Simulation summary

We ran HSE06 on the (100) surface of Ir3Rh (space group I4/mmm) (7.6 Å film) and found that its computed band gap is 0.00 eV.